HSE06 on r²SCAN geometries predicts that an O atom (bonded to 1 In, 1 Ga and 2 Zn; 2.72 Å from the defect) at an O vacancy (charge +2; the missing O was bonded to 1 Ga and 3 Zn; nearest metals Ga at 2.3 Å, Zn at 2.6 Å, Zn at 3.1 Å, Zn at 3.5 Å and Ga at 3.6 Å) in amorphous InGaZnO4 of low density (5.53 g/cm³) (remark: such values missed their lab check; a learned potential made the glass; the sign means little, as η is near 1) has a C_Q(¹⁷O) of -3.90 MHz.